ordered InCl0.5Br0.5 [Amm2, #38], two-dimensional structure, 2 layers by GLLB-SC → conduction-band effective mass 0.30 m0
La2OS2 [P2_1/c, #14] by PBE+D3(BJ) → conduction-band effective mass 1.23 m0
LiO4I [I4_1/a, #88], two-dimensional structure, 4 layers by PBE+D3(BJ) → conduction-band effective mass 0.72 m0
ordered SnS1.5Se0.5 [C2/m, #12] by PBE+D3(BJ) (remark: doubtful) → conduction-band effective mass 0.45 m0
SnPbGe2Bi4Te10 [P1] by GLLB-SC (remark: doubtful) → conduction-band effective mass 0.20 m0
HfTi2Ni3Sn3 [Imm2, #44] by PBEsol (remark: doubtful) → conduction-band effective mass 0.69 m0
Cu2WS2Se2 [Fmm2, #42] by rSCAN → conduction-band effective mass 1.17 m0
ordered In0.75Ga0.25Se [Pm, #6], two-dimensional structure, 1 layer by r²SCAN+D3(BJ) → conduction-band effective mass 0.20 m0